{"formula": "MgHg₂BeZn₂S₆", "sg": "Cm", "xc": "r²SCAN50", "remark": "doubtful: it includes the strain energy of another functional's geometry", "energy of mixing from MgHg2Zn3S6 and MgHg2Be3S6 in the Cm structure [meV/atom]": 13.10}